Computed values

tetragonal KClF₄ (space group I4/mcm) was studied in r2SCAN+rVV10, where its net magnetic moment μ equals 0.00 Bohr magnetons per atom. Within DFT (r2SCAN), monoclinic WTc₂As₁₂ (space group C2/c) is found to have a net magnetic moment μ of 0.00 Bohr magnetons per atom. Within HSEsol, tetragonal Tl₂₄SrHg₇Br₄₀ (space group I4̄m2) is found to have a net magnetic moment μ of 0.00 Bohr magnetons per atom. Within DFT (r2SCAN), rhombohedral Fe₆CoAl (space group R3m) is found to have a net magnetic moment μ of 2.12 Bohr magnetons per atom. Within DFT (r2SCAN), triclinic Y₃₆NbW₅O₇₂ (space group P1̄) (remark: the magnetic order is undecided) is found to have a net magnetic moment μ of 0.01 Bohr magnetons per atom. Within r2SCAN+rVV10, tetragonal Li₃CuO₃ (space group P4₂/mnm) is found to have a net magnetic moment μ of 0.00 Bohr magnetons per atom. Within DFT (r2SCAN), Sm3Co2Ge3 (space group Cmcm) (remark: 4f moments left out) is found to have a net magnetic moment μ of 0.00 Bohr magnetons per atom. cubic Sc₄Mg₃Cu (space group Im3̄m) was studied in DFT (r2SCAN), where its net magnetic moment μ equals 0.00 Bohr magnetons per atom. Within r2SCAN+rVV10, Hf2TiC2 (space group C2/m) is found to have a net magnetic moment μ of 0.00 Bohr magnetons per atom. hexagonal BaGeO₃ (space group P6₃/mmc) was studied in r2SCAN+rVV10, where its net magnetic moment μ equals 0.00 Bohr magnetons per atom. Within r2SCAN+rVV10, YMnSi2 (space group Cmcm) (remark: the magnetic order is undecided) is found to have a net magnetic moment μ of 0.00 Bohr magnetons per atom. Within DFT (r2SCAN), monoclinic Ga₇BN₈ (space group Cm) is found to have a net magnetic moment μ of 0.00 Bohr magnetons per atom. Within r2SCANh, monoclinic Tl₇AgTi₈W₈O₄₀F₈ (space group Cm) is found to have a net magnetic moment μ of 0.00 Bohr magnetons per atom. orthorhombic In₅As₃Se₃ (space group Pmm2) was studied in DFT (r2SCAN), where its net magnetic moment μ equals 0.00 Bohr magnetons per atom. tetragonal BaMgPF (space group P4/nmm) was studied in PBE0, where its net magnetic moment μ equals 0.00 Bohr magnetons per atom. monoclinic Mn₅Fe (space group C2/m) was studied in DFT (r2SCAN), where its net magnetic moment μ equals 0.00 Bohr magnetons per atom. Within r2SCANh, trigonal Cs₃As₂Br₉ (space group P3̄m1) is found to have a net magnetic moment μ of 0.00 Bohr magnetons per atom. tetragonal ordered Mg₀.₄Cd₀.₆Se (space group I4̄m2) was studied in hybrid DFT (HSE06), where its net magnetic moment μ equals 0.00 Bohr magnetons per atom. orthorhombic TlSrVO₄ (space group P2₁2₁2₁) was studied in DFT (r2SCAN), where its net magnetic moment μ equals 0.00 Bohr magnetons per atom. Rb3K3Zn4Sn3Se13 (space group R3m) was studied in r2SCAN+rVV10, where its net magnetic moment μ equals 0.00 Bohr magnetons per atom. cubic TiV₃ (space group Fm3̄m) was studied in DFT (r2SCAN), where its net magnetic moment μ equals 0.22 Bohr magnetons per atom. monoclinic Ag₂SiTe₃ (space group Cc) was studied in r2SCAN+rVV10, where its net magnetic moment μ equals 0.00 Bohr magnetons per atom. Within r2SCAN+rVV10, In2AsS (space group P4/mmm) is found to have a net magnetic moment μ of 0.00 Bohr magnetons per atom. As4S4 (space group C2/c) was studied in DFT (r2SCAN), where its net magnetic moment μ equals 0.00 Bohr magnetons per atom. orthorhombic CsZnScSe₃ (space group Cmcm) was studied in r2SCAN+rVV10, where its net magnetic moment μ equals 0.00 Bohr magnetons per atom. Within r2SCAN+rVV10, orthorhombic TlTa₂S₄ (space group Imm2) is found to have a net magnetic moment μ of 0.00 Bohr magnetons per atom. Within DFT (r2SCAN), cubic Sc₂RuHg (space group Fm3̄m) is found to have a net magnetic moment μ of 0.00 Bohr magnetons per atom. Within hybrid DFT (HSE06), rhombohedral Ba₄HfO₆ (space group R3̄c) is found to have a net magnetic moment μ of 0.00 Bohr magnetons per atom. Within DFT (r2SCAN), cubic TiSb (space group Fm3̄m) is found to have a net magnetic moment μ of 0.00 Bohr magnetons per atom. Within vdW-DF-cx, tetragonal Tb₂PbO (space group P4/nmm) (remark: 4f moments left out) is found to have a net magnetic moment μ of 0.00 Bohr magnetons per atom. Within DFT (r2SCAN), BaSiTeO6 (space group P312) is found to have a net magnetic moment μ of 0.00 Bohr magnetons per atom. Within DFT (r2SCAN), tetragonal UNi₂Si₃ (space group I4/mmm) is found to have a net magnetic moment μ of 0.00 Bohr magnetons per atom.